First-principles data

Q: What does WC give for Ti3ZrCrN5 (titanium zirconium chromium nitride) (space group Cm) (remark: doubtful: it includes the strain energy of another functional's geometry)?
A: The enthalpy of mixing ΔH_mix from the C2/m end members Ti3Cr2N5 and Ti3Zr2N5 is 27.13 meV/atom.